Calculated properties

We ran DFT-PBEsol on PtPdNi2Ge4 (Pm) and found that its mean Ge–neighbor distance (8 nearest neighbors) is 2.596 angstrom. When RuNiGeSi (Pm) is calculated with DFT-PBE, the mean Ge–neighbor distance (8 nearest neighbors) is 2.559 angstrom.